| compound | symmetry | case | functional | remark | average phonon-defect relaxation rate 1/τ at 2 THz, force-constant change only [ns⁻¹] | average phonon-defect relaxation rate 1/τ at 3 THz, force-constant change only [ns⁻¹] | average phonon-defect relaxation rate 1/τ at 4 THz, force-constant change only [ns⁻¹] | average phonon-defect relaxation rate 1/τ at 6 THz, force-constant change only [ns⁻¹] | average phonon-defect relaxation rate 1/τ at 8 THz, force-constant change only [ns⁻¹] | average phonon-defect relaxation rate 1/τ at 12 THz, force-constant change only [ns⁻¹] |
|---|---|---|---|---|---|---|---|---|---|---|
| 3C-SiC | F-43m | Hf on C's site, charge +2, Hf relaxed off the site, like an interstitial beside a vacancy, no free-carrier scattering, 1e20 defects/cm³ | r2SCAN + T-matrix and Boltzmann transport | this method missed its lab check on dopants that give free carriers; the defect's scattering is probably a little low | 0.59 | 3.6 | 16 | 280 | 230 | 210 |